Computed values

Within r2SCAN with a full core hole, an O atom (neighbours Zn at 1.94 Å (which has 4 O), Zn at 1.98 Å (4 O), Zn at 2.01 Å (4 O), Zn at 2.17 Å (5 O); 2.06 Å from the defect) at an O vacancy (charge +2; the missing O was bonded to 4 Zn; nearest metals Zn at 1.9 Å, Zn at 2.0 Å, Zn at 2.2 Å, Zn at 2.5 Å and Zn at 3.4 Å) in amorphous In-Ga-Zn-O (In:Ga:Zn = 1:1:4) (1 eV broadening, energy scale calibrated to ZnO's measured peak) (remark: not checked against measurements; a learned potential made the glass; includes a lasting rearrangement of the glass) is found to have an O K-edge XANES peak height (absolute cross section, peak 1 of 2) of 1.09 Mb and a maximum cross-section σ_max of O K-edge absorption peak 2 of 2 of 0.58 Mb.